{"compound": "NbWS3Se", "space_group": "P3m1", "system": "As substituting for Se, 11.1% As", "method": "PBE+D3(BJ)", "unit-cell edge length a [Å]": 3.263, "c [Å]": 12.08, "mean distance between the dopant and its 3 nearest neighbours [Å]": 2.559, "volumetric strain based on volume per atom [%]": -0.244}